Simulation summary

Task: estimate the PBEsol result for the (11-20) surface of MgScAlO4 in R3m (8.1 Å film).
Answer: calculated smallest valence-to-conduction band gap at the same k-point 3.652 eV

Task: estimate the AM05 result for the (001) surface of K2NiF4-type VSr$_{2}$O$_{4}$ (6.3 Å thick).
Answer: average DOS within approximately ±0.2 eV of the Fermi level 0.393 states/eV per atom, degree of spin polarisation around E$_{F}$ 85.00 % and largest on-site spin moment 0.641 μ_B

Q: What does r²SCAN give for a sheet of ZrNCl in R-3m (2 layers)?
A: The hole effective mass (harmonic mean over directions) is 1.375 m0.

Task: estimate the PBEsol result for the (100) surface of Ag2S in Cmcm (7.0 Å film).
Answer: average nearest-neighbour interatomic distance 2.409 Å, slab thickness between the outermost nuclei 6.152 Å and min. internuclear distance 2.351 Å

Q: What does PET-MAD-S 1.6 (machine-learned potential) give for the (11-20) surface of 15R-ZnS in R3m (3.8 Å film)?
A: The specific surface energy is 0.44 J m⁻².

Q: What does PBEsol give for the neutral V$_\text{N}$ defect (next to 6 Mo) in Mo$_{3}$WN$_{4}$ in P$\bar{6}$m2 (32-atom simulation cell, with respect to the elemental phases)?
A: The defect formation enthalpy ΔH$_{f}$ is 1.77 eV.

Q: What does r²SCAN give for the neutral Zn$_\text{i}$ defect in Sn$_{2}$ZnMgO$_{6}$ in R3 (40-atom simulation cell, with respect to the elemental phases)?
A: The defect formation enthalpy ΔH$_{f}$ is 3.62 eV.

Q: What does r²SCAN give for the (10$\bar{1}$0) surface of Ga$_{2}$InP$_{3}$ in P6$_{3}$mc (6.8 Å thick)?
A: The VBM depth below vacuum is 5.32 eV.